Computed values

Task: estimate the r²SCAN result for a Zn atom (neighbours O at 1.89, 1.99 and 2.00 Å; H at 1.63 Å; nearest metal Zn at 2.77 Å; 1.63 Å from the defect) at interstitial H (charge -1; as H on metal; nearest metals Zn at 1.6 Å, Zn at 1.7 Å, Zn at 2.5 Å, Zn at 2.9 Å and Zn at 3.1 Å) in amorphous InGaZnO4 of low density (5.53 g/cm³) (remark: such values missed their lab check; a learned potential made the glass; usually not the lowest form at this charge; includes a lasting rearrangement of the glass).
Answer: ⁶⁷Zn quadrupole coupling C_Q (eQV_zz/h) -14.5 MHz and asymmetry parameter of the nuclear quadrupole interaction 0.60